Formula, Space group, Method, Elastic Debye temperature [K]
monoclinic AlAu6Y, C2/m, r²SCAN, 159.4
monoclinic Sc5SiS5, C2/m, MACE-MPA-0 (machine-learned potential), 494.6
triclinic PbSnRb2KCl8, P-1, MACE-MPA-0 (machine-learned potential), 132.8
orthorhombic Zn5RhY6, Cmmm, PBEsol, 288.0
monoclinic SnIn2Pd5CuSb, Pm, MACE-MPA-0 (machine-learned potential), 201.3
monoclinic NiNbTaSi2, Cm, MACE-MPA-0 (machine-learned potential), 513.3
CsRbSr2Sb2, P4mm, optB88-vdW, 123.8
K2Sr2STe2, Immm, r²SCAN, 167.9